I/Rh(111) with 12.1 I atoms nm⁻² adsorbed on the originally clean surface, 0.75 nm² cell by r2SCAN+rVV10 (remark: a rebuilt layer, which a real surface needn't reach; from a provisional projection; r2SCAN+rVV10's magnetism here may be an artefact) → initial mean ICOHP of intact Rh–Rh backbonds, surface Rh later bonded to 1 added I -1.27 eV, post-modification mean ICOHP of surviving Rh-Rh back bonds at surface Rh bonded to 1 added I -1.24 eV